| Compound | Symmetry | System | Theory | Result | measured |
|---|---|---|---|---|---|
| monoclinic lead tungsten oxide (Pb₂WO₅) | C2/m, No. 12 | - | DFT (r2SCAN) | elastic shear modulus 16 GPa; Young's modulus (Y) 42 GPa | - |
| tetragonal barium cadmium phosphide (BaCd₂P₂) | I4/mmm, No. 139 | - | HSEsol | atomic volume 23.9 Å3/atom | - |
| tetragonal calcium platinum oxide (CaPt₂O₄) | I4₁/a, No. 88 | - | DFT (r2SCAN) | net magnetic moment μ 0.00 Bohr magnetons per atom | - |
| monoclinic manganese chromium chloride (Mn₂CrCl₆) | C2/m, No. 12 | - | r²SCAN+U | degree of spin polarisation of a current flowing in the best direction 0.0 %; maximal altermagnetic spin-splitting energy 0.00 eV; average AM spin splitting 0.000 eV | - |
| monoclinic sodium calcium lead oxide (Na₂CaPbO₄) | P2/c, No. 13 | - | DFT (r2SCAN) | ΔE vs. competing phases 10 meV per atom | - |
| rhombohedral Ge1 O6 Sn1 Sr2 | R-3, No. 148 | - | hybrid DFT (HSE06) | calculated E_gap 3.02 eV | - |
| orthorhombic Ni-Bi compound NiBi | Ibam, No. 72 | - | r²SCAN+rVV10 | atomic volume 22.1 Å3/atom | - |
| hexagonal B1 Sc1 Si1 | P6₃/mmc, No. 194 | no spin | DFT (r2SCAN) | density 3.55 g/cm³; cohesive energy 5.64 eV/atom; density of states at the Fermi energy 0.20 per eV per atom | - |
| Mg5CdPb3 | P3m1 | - | DFT (r2SCAN) | atomic volume 26.9 Å3/atom | - |
| Lu2Mo2O7 | I41/a | - | r²SCAN+U | enthalpy of formation -2.91 eV/atom | - |
| monoclinic B1 Li1 O6 Si2 | C2, No. 5 | temperature: 1200 | PET-MAD | mean α_L (300–1200 K) from uMLIP molecular dynamics 9.5 ppm/°C | - |
| rhombohedral protactinium iridium arsenide (Pa₂IrAs) | R-3m, No. 166 | - | DFT (r2SCAN) | net magnetic moment μ 0.00 Bohr magnetons per atom | - |
| rhombohedral lithium magnesium germanide (Li₁₅Mg₂Ge₂) | R-3m, No. 166 | - | DFT-PBE | net magnetic moment μ 0.00 Bohr magnetons per atom | - |
| triclinic gadolinium zinc iodide (GdZnI₅) | P-1, No. 2 | - | r²SCAN+rVV10 | calculated direct band gap 2.36 eV | - |
| orthorhombic Lu-Zr-Hg-Ga compound LuZrHgGa₂ | Cmmm, No. 65 | - | DFT (r2SCAN) | elastic shear modulus 54 GPa; Young's modulus (Y) 138 GPa | - |
| monoclinic C2 Ca1 Li1 N1 | Cm, No. 8 | - | r²SCAN+rVV10 | calculated hydrostatic band-gap deformation potential (∂E_g/∂ ln V) 0.66 eV; pressure derivative of the band gap -8.7 meV per GPa; calculated dE_g^dir/d ln V -0.70 eV | - |
| orthorhombic Ca₂Si | - | element: H | DFT (r2SCAN) | avg. E_bind of H inserted into the host 0.33 eV | - |
| cubic rubidium iron palladium fluoride (RbFePdF₆) | F-43m, No. 216 | - | hybrid DFT (HSE06) | calculated E_gap 3.88 eV | - |
| tetragonal titanium vanadium hydride (TiVH₄) | P4/mmm, No. 123 | - | DFT (r2SCAN) | net magnetic moment μ 0.29 Bohr magnetons per atom | - |
| beta-Sn | I41/amd | - | DFT-PBE | net magnetic moment μ 0.00 Bohr magnetons per atom | - |
| orthorhombic sodium magnesium hydride (Na₂MgH₄) | Pbam, No. 55 | - | DFT (r2SCAN) | atomic volume 12.0 Å3/atom | - |
| CrTiN2 | R-3m | - | DFT (r2SCAN) | largest site-resolved magnetic moment 2.23 μB; spontaneous magnetization 0.65 T; magnitude of the spin polarization at the Fermi level 81 %; energy advantage of parallel spin alignment over the best alternative arrangement 132 meV per magnetic atom | - |
| tetragonal barium sulfide (BaS₃) | P-42₁m, No. 113 | - | r²SCAN+rVV10 | density 3.95 g/cm³; ΔE vs. competing phases -53 meV per atom; cohesive energy 4.18 eV/atom | density = 3.94 g/cm³ |
| quartz-type GeO₂ | - | - | r²SCAN+U | enthalpy of formation -1.86 eV/atom | formation enthalpy = -131.7 kcal/mol (quartz type) |